First-principles data

reaction cyclo[CCHCHCHCH]* → CHCHCHCHC* on Al/Cu-terminated θ-CuAl2(101) by optB88-vdW//rev-vdW-DF2 (remark: the same calculation in rev-vdW-DF2 missed its lab check) → reaction barrier measured from the adsorbed reactant 1.71 eV
Rh–CH₂CHCH₂ bond cleavage in adsorbed Rh(CH₂CHCH₂), giving Rh* + CH₂CHCH₂*, on Rh(100) by r2SCAN+rVV10//rev-vdW-DF2 (remark: the same calculation in rev-vdW-DF2 missed its lab check; an earlier saddle may be higher) → reaction barrier measured from the adsorbed reactant 0.18 eV
the reaction Hf(HF)(NH)F3* → Hf(NH)F3* + HF* on Hf/N-terminated HfN(100) by optB88-vdW//rev-vdW-DF2 (remark: the same calculation in rev-vdW-DF2 missed its lab check; freeing the products takes more than this barrier; a reactant or product has no intact minimum) → reaction barrier measured from the adsorbed reactant 0.37 eV
CH₃CH₂I* → CH₃CHI* + H* on Ir(111) precovered with 7.8 Cl/nm², slab cell with a surface area of 1.03 nm² by r2SCAN+rVV10//rev-vdW-DF2 (remark: the same calculation in rev-vdW-DF2 missed its lab check on clean surfaces' barriers; the barrier may be too high, as the path starts above the reactants' lowest state; the layer rearranges into a higher form than its reference, and a lower one may exist; the search may have missed a lower arrangement of the layer) → reaction barrier measured from the adsorbed reactant 1.56 eV, reverse barrier height, Eb,rev, from products at infinite separation on the surface 0.82 eV, transition-state energy relative to the gas-phase reactant 0.97 eV, TS energy shift, covered minus clean surface, gas-referenced 1.61 eV
reaction MoCp2Cl2* → Mo(cyclo[CCHCHCHCH])CpCl2* + H* on Mo(110) precovered with 11.4 O per nm², slab cell with a surface area of 1.75 nm² by RPBE//rev-vdW-DF2 (remark: the layer has a lower arrangement that the search missed; the layer rearranges into a higher form than its reference, and a lower one may exist) → reaction barrier measured from the adsorbed reactant 1.88 eV
reaction Ru(CH3)Cp(CO)2* → Ru(CH3)(CO)2* + (Cp)* on Ru(0001) precovered with 7.5 CO per nm², slab cell with a surface area of 1.59 nm² by rev-vdW-DF2 (remark: this method missed its lab check on clean surfaces' barriers; the barrier may be too high, as the path starts above the reactants' lowest state; the path may rise further; only an estimate, as no saddle converged) → reaction barrier measured from the adsorbed reactant 1.30 eV, transition-state energy relative to the gas-phase reactant -1.24 eV
reaction Co(iPr-dad)2* → Co(CH3CH(CH3)NCHCNCH(CH3)CH3)(iPr-dad)* + H* on Co/Si-terminated CoSi(100) precovered with 10.2 H per nm², 1.56 nm² cell, iPr-dad: 1,4-diisopropyl-1,4-diazabutadiene by r2SCAN+rVV10//rev-vdW-DF2 (remark: the same calculation in rev-vdW-DF2 missed its lab check on clean surfaces' barriers; the energy of spin polarization is rev-vdW-DF2's; the slab's lower magnetic state isn't used) → reaction barrier measured from the adsorbed reactant 1.64 eV
the reaction CCHCHC* → 2 CHC* on Al/Ru-terminated RuAl(110) by RPBE//rev-vdW-DF2 → reaction barrier measured from the adsorbed reactant 1.21 eV
the reaction SiH3CH3* → CH3* + SiH3* on Ni/Si-terminated NiSi(111) precovered with 2.6 Si per nm², 1.16 nm² cell by RPBE//rev-vdW-DF2 (remark: the reactant is unbound in this method, so this means little) → reaction barrier measured from the adsorbed reactant 1.85 eV